Co8 Mo1 Nb1 Ru4 W2 in I4mm, #107, at 2.5 GPa by PBEsol → calculated band-gap energy 0.00 eV
B5P3As2 in C2 by PET-MAD-S 1.6 (machine-learned potential) → average volume per atom 12.4 Å³/atom